{"formula": "MoW₂Te₆", "case": "sheet", "xc": "LDA", "remark": "doubtful: the cell and its end members may not have kept one structure", "energy of mixing from MoTe2 and WTe2 as such sheets [meV/atom]": -0.897}